First-principles data

alpha-B₂Mo, -3% (0001) biaxial strain, out-of-plane dimension fixed by PET-OMAD-S (machine-learned potential) → lowest optical phonon at the zone centre (negative if imaginary) 351.6 cm⁻¹
orthorhombic Si₂TaTi [Cmmm, orthorhombic] by DFT-PBEsol → lowest optical phonon at the zone centre (negative if imaginary) 33.84 cm⁻¹
tetragonal CoFeN₂ [P4̄m2, tetragonal] by PET-OMat-S (machine-learned potential) → lowest optical phonon at the zone centre (negative if imaginary) 111.0 cm⁻¹
orthorhombic AlAuBr₄ [Cmmm, orthorhombic] by PET-OMAD-S+D3(BJ) (machine-learned potential) → lowest optical phonon at the zone centre (negative if imaginary) -33.64 cm⁻¹
Ba2BiPbS6 [C2/m] by DFT-PBEsol → lowest optical phonon at the zone centre (negative if imaginary) -69.31 cm⁻¹
monoclinic Co₂Fe₆Ni₃Pt [Pm, monoclinic] by EAM (force field) → lowest optical phonon at the zone centre (negative if imaginary) 85.56 cm⁻¹
NaCl-type SbSc, +2% axial strain along [001] at fixed cross-section by DFT (LDA) → lowest optical phonon at the zone centre (negative if imaginary) 202.7 cm⁻¹
orthorhombic CdNaSb [Pnma, orthorhombic] by MACE-MPA-0 (machine-learned potential) → lowest optical phonon at the zone centre (negative if imaginary) 38.12 cm⁻¹
tetragonal As₂CaPd₂ [I4/mmm, tetragonal], +1% (001) biaxial strain by SevenNet-l3i5 (machine-learned potential) → lowest optical phonon at the zone centre (negative if imaginary) -26.43 cm⁻¹
zincblende OZn, applied [001]–[110] shear of +1.8% by MACE-MPA-0 (machine-learned potential) → lowest optical phonon at the zone centre (negative if imaginary) 355.2 cm⁻¹
CoNbTe₂, 2D sheet, isotropic in-plane strain of -2% by MACE-MPA-0 (machine-learned potential) → lowest optical phonon at the zone centre (negative if imaginary) 21.78 cm⁻¹
orthorhombic ordered Ta₀.₅Nb₀.₅VN₂ [Pmm2, orthorhombic] by PET-OMat-S (machine-learned potential) → lowest optical phonon at the zone centre (negative if imaginary) 188.1 cm⁻¹
MoSSe, sheet, +1% biaxial strain in its plane by DFT-PBEsol → lowest optical phonon at the zone centre (negative if imaginary) 127.4 cm⁻¹
tetragonal GeO₄Zr [P4/mmm, tetragonal] by DFT-PBE → lowest optical phonon at the zone centre (negative if imaginary) -533.4 cm⁻¹
A15 Nb3Pt [Pm-3n], at 2 GPa by DFT-PBEsol → lowest optical phonon at the zone centre (negative if imaginary) 70.05 cm⁻¹
MoTe₂, 2D sheet, εxx = +4.8%, other strain components zero, x ∥ shortest lattice vector by Stillinger-Weber (force field) → lowest optical phonon at the zone centre (negative if imaginary) 116.6 cm⁻¹
rhombohedral ordered InP₀.₂₅As₀.₂₅Sb₀.₅ [R3m, rhombohedral] by DFT-PBEsol → lowest optical phonon at the zone centre (negative if imaginary) 27.44 cm⁻¹
trigonal GeIn₂Sb₂Te₇ [P3m1, trigonal] by rVV10 → lowest optical phonon at the zone centre (negative if imaginary) -32.66 cm⁻¹
rhombohedral ordered SnZr₀.₅Ti₀.₅O₃ [R3m, rhombohedral] by DFT-PBE → lowest optical phonon at the zone centre (negative if imaginary) 58.60 cm⁻¹
WC-type NTa, uniaxial strain ε = +0.8% along [11̄00] by DFT-PBEsol → lowest optical phonon at the zone centre (negative if imaginary) 523.2 cm⁻¹
monoclinic ordered Na₀.₅Li₀.₅IrO₂ [P2/m, monoclinic] by MACE-MPA-0 (machine-learned potential) → lowest optical phonon at the zone centre (negative if imaginary) 72.22 cm⁻¹
tetragonal O₃SrTi [P4mm, tetragonal], +1.6% (001) biaxial strain, out-of-plane dimension fixed by DFT-PBEsol → lowest optical phonon at the zone centre (negative if imaginary) -156.1 cm⁻¹
monoclinic NiPdPt₂Si₄ [Pm, monoclinic] by MACE-MPA-0 (machine-learned potential) → lowest optical phonon at the zone centre (negative if imaginary) 56.36 cm⁻¹
orthorhombic BiCrKO₃ [Imm2, orthorhombic] by MACE-MPA-0 (machine-learned potential) (remark: doubtful: it relaxed to a cell whose proportions differ from the given one's by over 8%) → lowest optical phonon at the zone centre (negative if imaginary) -205.6 cm⁻¹
2H-AlP by PET-MAD-S 1.6 (machine-learned potential) → lowest optical phonon at the zone centre (negative if imaginary) 113.3 cm⁻¹
Y2ScGaN4 [R-3m], on the lattice of Y2ScInN4 by DFT-PBE → lowest optical phonon at the zone centre (negative if imaginary) -32.04 cm⁻¹
osbornite (NTi), -4.5% (001) biaxial strain, out-of-plane dimension fixed by GFN1-xTB (tight binding) → lowest optical phonon at the zone centre (negative if imaginary) 273.6 cm⁻¹
orthorhombic N₂OTi₂ [Cmc2₁, orthorhombic] by SevenNet-0+D3(BJ) (machine-learned potential) → lowest optical phonon at the zone centre (negative if imaginary) 128.1 cm⁻¹
trigonal AlGa₅N₆ [P3m1, trigonal] by DFT (r2SCAN) → lowest optical phonon at the zone centre (negative if imaginary) 80.87 cm⁻¹, mean electronic relative permittivity 5.187, long-wavelength refractive index (mean over directions) 2.277
monoclinic Co₄Ni₃Si₄V [Pm, monoclinic] by PET-OMat-S (machine-learned potential) → lowest optical phonon at the zone centre (negative if imaginary) 89.20 cm⁻¹
cubic LiScSn [F4̄3m, cubic] by DFT-PBEsol → lowest optical phonon at the zone centre (negative if imaginary) 169.6 cm⁻¹
chalcopyrite As₂BeSn, +1% axial strain along [110] at fixed cross-section by DFT-PBEsol → lowest optical phonon at the zone centre (negative if imaginary) 76.27 cm⁻¹